r2SCAN+rVV10 predicts that the reaction Al(CH3)3(g) → Al(CH3)2* + CH3* (dissociative adsorption; Al(CH3)2 goes to the N rest atom and CH3 to the In adatom) at an adatom and the nearest rest atom (bare In and bare N) on clean InN(000-1) 2x2, In adatom model (1.30 nm² cell) has a Bader charge of reacting N (TS) of -1.79 e, a Bader charge of reacting In (TS) of 1.38 e, a Bader charge of reacting Al (TS) of 2.41 e and a Bader charge of reacting C (TS) of -0.72 e.
r2SCAN-D4/SMD//B3LYP-D4 predicts that the oxidation of the Si–Ge bond in SiH2(OH)-GeH3 (a cluster model of SiGe) by aqueous H2O2 in the presence of HF (3 further explicit waters, etchant at 1 mol/L, its parts already together, multistep oxidation) (remark: this method missed its lab check; the change with temperature is unreliable; ωB97M-V's barriers for Ge and SiGe are far above those from measured etch rates) has a log10 of the per-bond transition state theory rate in s⁻¹ at 80 °C with 1 M preformed etchant complex of 3.8.
transition-state theory on RPBE with r2SCAN+rVV10's prefactor predicts that a single Ti adatom on Nb(110) (remark: the same calculation in r2SCAN+rVV10 missed its lab check on barriers; functionals disagree on its spin) has a per-path rate constant for hopping in the lowest-barrier direction at 25 °C of 2.6e+09 s⁻¹, a per-path rate constant for hopping in the lowest-barrier direction at 100 °C of 9.7e+09 s⁻¹ and a per-path rate constant for hopping in the lowest-barrier direction at 250 °C of 4.4e+10 s⁻¹.
rev-vdW-DF2 gives a 6-atom Pd cluster on bare rutile TiO2(110) (lowest form found, unreacted with the surface) (remark: the same calculation in r2SCAN+rVV10 missed its lab check; depends on the slab's thickness) an island binding energy per atom with respect to well-separated adatoms (> 0 if bound) of 0.98 eV, a reaction energy for cluster(N) → cluster(N−1) + isolated adatom, all adsorbed of 0.91 eV, an excess energy per atom relative to the bulk metal of 1.37 eV, a per-atom atomisation energy of the adsorbed cluster into gas-phase atoms, leaving the clean slab of 2.65 eV, a fragmentation energy into adsorbed clusters of 4 and 2 atoms of 1.82 eV and a fragmentation energy into adsorbed clusters of 3 and 3 atoms of 2.27 eV.
RPBE//rev-vdW-DF2 predicts that the reaction SiH3CH3* → CH3* + SiH3* on Si-terminated NbSi2(10-12) precovered with 5.2 I per nm² (1.53 nm² cell) (remark: the layer rearranges into a higher form than its reference, and a lower one may exist; an adsorbed state may be short-lived; the surface itself rearranges; a lower path, on which other bonds change too, may exist) has a reverse reaction barrier with respect to separately adsorbed products of 2.69 eV.
harmonic transition-state theory on optB88-vdW//rev-vdW-DF2 gives the reaction TiCp2* → Ti(cyclo[CCHCHCHCH])(Cp)* + H* on Si/Ti-terminated C54-TiSi2(131) (axes a < b < c) (remark: the same calculation in rev-vdW-DF2 missed its lab check on barriers; an adsorbate's ring lies on the surface, and has nearly left its metal) a log10 of the forward rate constant in s⁻¹ at 200 °C of 4.3, a log10 of the forward rate constant in s⁻¹ at 300 °C of 5.8, a log10 of the forward rate constant in s⁻¹ at 400 °C of 6.8 and a log10 k_b (s⁻¹ per site, unit coverages) at 300 °C of 4.8.
r²SCAN gives the sodium interstitial in niobium diboride (NbB2) in P6/mmm, hexagonal (remark: not checked against measurements; the ideal crystal is unstable in this method; it pushes an atom of B off its site) a solution energy of Na relative to bulk Na of 11.44 eV.
HSE06 predicts that scandium substituting for cerium in ceria (cerium dioxide) in Fm-3m, cubic (net spin 1 μB at charge 0 and 0 μB at charge -1) has a mass-weighted atomic displacement between the relaxed 0 and -1 charge states of 3.46 amu^½ Å and a maximum displacement of any atom between the q = 0 and q = -1 geometries of 0.26 angstrom.
rev-vdW-DF2//r2SCAN+rVV10 predicts that the etch step (*O)2SiF2 + HCl(g) → (*O)SiClF2 + *OH (HCl breaking the Si-O back bond; once the site has reacted with 1 HF) on NH2-terminated α-cristobalite SiO2(101) at 4.9 NH2 nm⁻² (1.63 nm² cell) (remark: r2SCAN+rVV10 missed its lab check on barriers; a proton is already shared or passed in the adsorbed state; the surface is metastable, as it has a lower form) has a forward barrier from the adsorbed state of 1.56 eV and an overall activation energy (maximum energy increase from any state to any subsequent state) of 1.56 eV.
DD-RSH-CAM gives Ir on Ga's site in CuAu-ordered GaAlAs2 in P-4m2 (an ordered alloy) a nearest-neighbour Ir–As distance, charge state +2 of 2.35 angstrom, an Ir off-site displacement, q = +2 of 0.05 angstrom, a nearest-neighbour Ir–As distance, charge state +1 of 2.37 angstrom, an Ir off-site displacement, q = +1 of 0.04 angstrom, a nearest-neighbour Ir–As distance, charge state 0 of 2.38 angstrom and an Ir off-site displacement, q = 0 of 0.02 angstrom.
HSE06 gives a defect pair of strontium substituting for hafnium and an oxygen monovacancy in hafnia (HfO2) in Pca21, orthorhombic (charge +1, spin 1/2, on the O site with 3 Hf at a mean 2.10 Å, about C1 symmetry, nucleus: Hf with 7 O at 2.09 to 2.24 Å, 3.79 Å from the atom with the most spin) (remark: this charge is never the stable one; the electron may be partly the host's own; the isotropic part lacks core polarization) a ¹⁷⁷Hf isotropic hyperfine parameter a_iso of -10.3 MHz and an axial part (A∥ − A_iso)/2 of the ¹⁷⁷Hf hyperfine tensor of 1.11 MHz.
TASK on r2SCAN+rVV10 geometries predicts that tetragonal (P4mm) KNbO3(001) sandwiched between SrO-terminated SrMoO3(001) electrodes under short-circuit conditions (17 cation planes thick, ending in NbO2, cubic perovskite SrMoO3 strained to fit the film, started as one domain, polarity named as it started) (remark: not checked against measurements; the film split into two opposed domains, so its polarization and field are only means; sensitive to the k-mesh; carriers spilled into the film in r2SCAN+rVV10, so barriers and fields reflect a pinned band edge, not the interface; rough, as the potential in the film isn't linear) has an out-of-plane internal field E_int in the film (positive if parallel to the polarization) of 0.0 MV/cm.
PBEsol gives Ag diffusion in bulk Ru (remark: the same calculation in r2SCAN missed its lab check) a migration barrier of the Ag_Ru–V_Ru complex of 2.45 eV.
RPBE//r2SCAN+rVV10 predicts that the reaction N-H* + ZrCp(NMe2)3 → N-Zr(C5H5)(NMe2)2* + HNMe2 (first ligand exchange) on dimerized silicon (100)-(2×1) whose dimers each carry one hydrogen atom and one NH2 group, the latter always on the same side of the row (1.18 nm² cell) (remark: not checked against measurements) has an adsorption energy prior to reaction (negative values indicate binding) of 0.45 eV, a ΔE from infinitely separated reactants to infinitely separated products of 0.21 eV, a reaction energy from isolated reactants to adsorbed products (before desorption) of 1.21 eV and an energy required to desorb the gaseous product of -1.00 eV.
HISS gives a single H substituting for one O in amorphous Sn–Zn oxide of composition Sn:Zn = 1:1 (Fermi level at the conduction band minimum, against ½O2 and ½H2) (remark: a learned potential made the glass; not checked against measurements) a formation energy standard deviation among defect sites, charge +1 of 0.58 eV.
DD-r2SCAN predicts that Zr on C's site in C in Fd-3m (net spin 1 μB at charge +1 and 0 μB at charge 0) (remark: such values missed their lab check) has an E_em for electron capture at q = +1 (vertical, if radiative) of 4.70 eV, a vertical absorption energy for exciting an electron from the defect at charge 0 to the conduction band of 5.23 eV, a vertical photoluminescence energy for hole capture at charge 0 of 0.36 eV and a vertical optical transition energy for hole ionization at q = +1 of 0.88 eV.
HSE06 on r2SCAN geometries predicts that an O atom (bonded to 2 In, 1 Ga and 1 Zn; 3.32 Å from the defect) at an O vacancy (charge 0; the missing O was bonded to 3 In and 1 Zn; nearest metals In at 1.7 Å, Zn at 1.8 Å, In at 2.1 Å, In at 2.6 Å and Zn at 3.5 Å) in amorphous In-Ga-Zn oxide (In:Ga:Zn = 2:1:2) (remark: such values missed their lab check; a learned potential made the glass) has a ¹⁷O C_Q of -3.64 MHz.
r2SCAN+rVV10 gives the reaction P=O + HCl → P(Cl)-OH of one molecule with one P=O bond in borophosphosilicate glass with three B and two P to 14 Si (modelled as Si28B6P4O75) (at one 1.45 Å bond picked for a low transition state, with the attacked P bonded to 4 O, and the double bond's O to 1 P, before the molecule comes) (remark: the glass is a bond-switching model) a net Bader charge of the phosphorus atom under attack of 3.77 e and a net charge of the double-bond O atom (Bader partitioning) of -1.46 e.
optB88-vdW//rev-vdW-DF2 gives Al(C2H5)Cp adsorbed on Al-terminated Ni2Al3(10-11) (remark: the same calculation in rev-vdW-DF2 missed its lab check; an adsorbate's ring lies on the surface, and has nearly left its metal) a formation energy relative to Al(s), CH4(g) and H2(g) of 5.40 eV.
HSE06 on r2SCAN geometries gives a Ga atom (bonded to 4 O; 3.47 Å from the defect) at an O vacancy (charge +2; the missing O was bonded to 4 In; nearest metals In at 1.8 Å, In at 2.3 Å, In at 2.5 Å, In at 2.8 Å and Ga at 3.5 Å) in amorphous In-Ga-O with In:Ga = 2:1 (remark: such values missed their lab check; a learned potential made the glass; includes a lasting rearrangement of the glass) a ⁷¹Ga C_Q of -10.6 MHz.
PBEsol on r2SCAN+rVV10 geometries gives a short-circuited W(110)/Hf0.5Zr0.5O2(001)/W(110) capacitor with a polar Pca2_1 film (8 cation planes thick, ordered alloy, bcc W strained to fit the film, abrupt single-domain model, polarization counted from cubic fluorite, with 1/2 F added for each outermost cation at its top interface, at the bottom electrode) (remark: the same calculation in r2SCAN+rVV10 missed its lab check; includes any change in the interface's bonding) a ferroelectric modulation of the electron barrier height (polarisation away from minus towards the electrode) of -0.39 eV.
RPBE//rev-vdW-DF2 predicts that SiHCl3* → SiCl3* + H* on Cl-precovered, Si-terminated NiSi2(111) (8.7 Cl/nm²) (1.15 nm² cell) (remark: the barrier may be too high, as the path starts above the reactants' lowest state; the surface itself rearranges; the layer rearranges into a higher form than its reference, and a lower one may exist) has a TS energy vs. gas-phase reactant of 3.83 eV.
RPBE//rev-vdW-DF2 gives MoCl4 adsorbed on the silicon-terminated (112) face of tetragonal MoSi2 already covered with 5.6 iodine atoms per square nanometer (1.24 nm² cell) (remark: the same calculation in rev-vdW-DF2 missed its lab check on clean surfaces; the surface itself rearranges; the layer rearranges into a higher form than its reference, and a lower one may exist; the search may have missed a lower arrangement of the layer) an adsorption energy ΔE_ads (exothermic negative) of 2.20 eV.
DD-r2SCAN + one-dimensional multiphonon theory with HSE06 coupling gives a defect pair of aluminum substituting for gallium and lithium substituting for zinc in IGZO (InGaZnO4) in P2/m, monoclinic (with its cations ordered, net spin 2 μB at charge +1 and 1 μB at charge 0) (remark: the pair isn't bound at some charges; from an extrapolated curve; other routes probably dominate; such values missed their lab check badly, and real capture can be far faster) an electron-capture cross section of the +1 charge state at 300 K, direct multiphonon process of 9.7e-24 cm².